At the optB88-vdW//r2SCAN+rVV10 level, the reaction O-H* + Hf(NMe2)4 → O-Hf(NMe2)3* + HNMe2 (Hf(NMe2)4 = tetrakis(dimethylamido)hafnium) at a full inhibitor layer of bis(dimethylamino)dimethylsilane (bound by SiMe2(NMe2)2 + H* → SiC4H12N* + C2H7N; 1.8 per nm²) on amorphous Al2O3 with 7.2 OH/nm² (slab cell with a surface area of 1.11 nm²) (remark: not checked against measurements; one patch of a glass that a learned potential made; the slab has a lower form; the top may be a constrained point on the way into the layer) shows an energy of the transition state with respect to the separated reactants of -0.49 eV and an energy barrier with respect to the adsorbed state of 0.37 eV.
At the HSE06-D3(BJ)//r2SCAN+rVV10 level, the reaction O-H* + HfCp(NMe2)3 → O-Hf(C5H5)(NMe2)2* + HNMe2 (HfCp(NMe2)3 = (cyclopentadienyl)tris(dimethylamido)hafnium) at a full inhibitor layer of benzotriazole (bound by benzotriazole + OH* → C6H4N3* + H2O; 2.1 per nm²), less one molecule per cell, on amorphous SiO2 with 4.1 OH/nm² (slab cell with a surface area of 1.45 nm²) (remark: not checked against measurements; from a constrained structure, not a true saddle; one patch of a glass that a learned potential made; the reference layer relaxed to a lower form; the slab has a lower form) shows an energy of the transition state with respect to the separated reactants of -1.02 eV and a ΔETS = ETS(with inhibitor) − ETS(without inhibitor), best site on each surface of 0.65 eV.
According to ωB97M-V//r2SCAN+rVV10, the reaction [C2H3O2]* + Ru(dmpd)2 → dmpd* + [C2H3O2]Ru(dmpd) (Ru(dmpd)2 = bis(2,4-dimethylpentadienyl)ruthenium) at a full inhibitor layer of acetic acid (bound by AcOH + NH2* → C2H3O2* + NH3; 4.3 per nm²), less one molecule per cell, on NH2/NH-terminated amorphous Si3N4 (4.3 NH2/nm², 4.3 NH/nm²) (slab cell with a surface area of 1.16 nm²) (remark: not checked against measurements; from a constrained structure, not a true saddle; its edge-sharing tetrahedra may be unusually reactive; one patch of a glass that a learned potential made; the slab has a lower form) has an energy of the transition state with respect to the separated reactants of 3.62 eV and an energy barrier with respect to the adsorbed state of 4.68 eV.
At the r2SCAN+rVV10 level, the reaction Hf(NMe2)4 → Hf(NMe2)3* + NMe2* (Hf(NMe2)4 = tetrakis(dimethylamido)hafnium) at a full inhibitor layer of hexafluoroacetylacetone (enol) (bound by Hhfac → C5HO2F6* + ½ H2; 2.7 per nm²) on clean Cu(111) (slab cell with a surface area of 1.48 nm²) (remark: not checked against measurements; from a constrained structure, not a true saddle; the inhibitors move aside, over an unknown barrier) shows an energy of the transition state with respect to the separated reactants of 1.16 eV and an energy barrier with respect to the adsorbed state of 1.80 eV.
At the HSE06-D3(BJ)//r2SCAN+rVV10 level, the reaction Hf(NMe2)4 → HfC8H24N4(H)* (in which the surface's O-H bond parts, with what it took from the surface in brackets; Hf(NMe2)4 = tetrakis(dimethylamido)hafnium) at a full inhibitor layer of butylamine (bound by BuNH2 + OH* → C4H10N* + H2O; 4.2 per nm²) on amorphous HfO2 with 6.7 OH/nm² (slab cell with a surface area of 1.19 nm²) (remark: not checked against measurements; an unconfirmed saddle; one patch of a glass that a learned potential made) shows an energy of the transition state with respect to the separated reactants of 0.27 eV, an energy barrier with respect to the adsorbed state of 1.05 eV and a ΔETS = ETS(with inhibitor) − ETS(without inhibitor), best site on each surface of 2.74 eV.
At the optB88-vdW//r2SCAN+rVV10 level, the reaction [C2H6N]* + Hf(MeCp)2Me(OMe) → Me* + [C2H6N]Hf(MeCp)2(OMe) (Hf(MeCp)2Me(OMe) = methoxo(methyl)bis(methylcyclopentadienyl)hafnium) at a full inhibitor layer of bis(dimethylamino)dimethylsilane (bound by SiMe2(NMe2)2 → SiC4H12N* + C2H6N*; 1.3 per nm²) on clean W(110) (slab cell with a surface area of 1.48 nm²) (remark: not checked against measurements; from a constrained structure, not a true saddle) shows an energy of the transition state with respect to the separated reactants of 1.71 eV and an energy barrier with respect to the adsorbed state of 2.67 eV.
According to rev-vdW-DF2//r2SCAN+rVV10, the reaction Ru(EtCp)(dmpd) → C14H19Ru* + H* (by C-H scission; Ru(EtCp)(dmpd) = (2,4-dimethylpentadienyl)(ethylcyclopentadienyl)ruthenium) at a full inhibitor layer of (dimethylamino)trimethylsilane (bound by SiMe3(NMe2) → SiC5H14N* + ½ H2; 1.9 per nm²), less one molecule per cell, on clean Ru(0001) (slab cell with a surface area of 1.57 nm²) (remark: not checked against measurements; an unconfirmed saddle) has an energy of the transition state with respect to the separated reactants of -1.04 eV, an energy barrier with respect to the adsorbed state of 0.05 eV and a ΔETS = ETS(with inhibitor) − ETS(without inhibitor), best site on each surface of 0.12 eV.
According to rev-vdW-DF2//r2SCAN+rVV10, the reaction O-H* + MoCl5 → O-MoCl4* + HCl at a full inhibitor layer of aniline (bound by aniline + OH* → C6H6N* + H2O; 3.9 per nm²), less one molecule per cell, on amorphous Ta2O5 with 4.7 OH/nm² (slab cell with a surface area of 1.27 nm²) (remark: not checked against measurements; one patch of a glass that a learned potential made; the slab has a lower form) has an energy of the transition state with respect to the separated reactants of 0.08 eV, a ΔETS = ETS(with inhibitor) − ETS(without inhibitor), best site on each surface of 2.02 eV, a reaction energy from the separated reactants to the adsorbed products of -0.34 eV and a reaction energy from the separated reactants to the separated products of -0.14 eV.
According to ωB97M-V//r2SCAN+rVV10, the reaction O-[C3H9Si]* + Zr(NMe2)4 → O-Zr(NMe2)3* + [C3H9Si]NMe2 (Zr(NMe2)4 = tetrakis(dimethylamido)zirconium) at a full inhibitor layer of (dimethylamino)trimethylsilane (bound by SiMe3(NMe2) + H* → SiC3H9* + C2H7N; 3.0 per nm²) on hydroxylated monoclinic ZrO2(-111), with 4.5 bridging OH per nm² (1.33 nm² cell) (remark: not checked against measurements; a higher saddle may lie on the way; from a constrained structure, not a true saddle) has an energy of the transition state with respect to the separated reactants of 2.66 eV and an energy barrier with respect to the adsorbed state of 3.47 eV.
At the optB88-vdW//r2SCAN+rVV10 level, the reaction [C4H9S]* + Mo(NMe2)4 → NMe2* + [C4H9S]Mo(NMe2)3 (Mo(NMe2)4 = tetrakis(dimethylamido)molybdenum) at a full inhibitor layer of butanethiol (bound by BuSH → C4H9S* + ½ H2; 5.9 per nm²), less one molecule per cell, on bare Mo(110) (1.54 nm² cell) (remark: not checked against measurements; from a constrained structure, not a true saddle; its electronic state is in doubt) shows an energy of the transition state with respect to the separated reactants of 6.01 eV and an energy barrier with respect to the adsorbed state of 6.83 eV.
According to rev-vdW-DF2 on r2SCAN+rVV10 geometries, the reaction P=O + H2O → P(OH)-OH of one molecule with one P=O bond in phosphorus-doped oxide (PSG) with 1 P per 8 Si (Si32P4O74 cell) (at one 1.46 Å bond picked as typical, with the attacked P bonded to 4 O, and the double bond's O to 1 P) (remark: barely checked against measurements; the glass is a bond-switching model; probably about 0.2 eV too low, to judge by coupled cluster on molecules) has a transition-state energy relative to the gas-phase molecule and pristine glass of 0.98 eV and an activation barrier ΔE‡ referenced to the molecule's most stable precursor state at the bond of 1.54 eV.
At the PBE0-D3(BJ) on r2SCAN+rVV10 geometries level, the reaction Si-CH3 + HBr → Si-Br + CH4 of one molecule with one Si-CH3 bond in Si27C18O45H54 model of organosilicate glass (SiCOH) with a methyl-to-silicon ratio of 2:3 (scissile bond of 1.83 Å chosen to give a low-energy transition structure, attacked Si center bearing 3 O and 1 C, departing C bearing 3 H and 1 Si, angled 110°, 110° and 113° from that bond) (remark: barely checked against measurements; the glass is a bond-switching model; probably about 0.2 eV too low, to judge by coupled cluster on molecules) shows a transition-state energy relative to the gas-phase molecule and pristine glass of 1.23 eV and an activation barrier ΔE‡ referenced to the molecule's most stable precursor state at the bond of 1.59 eV.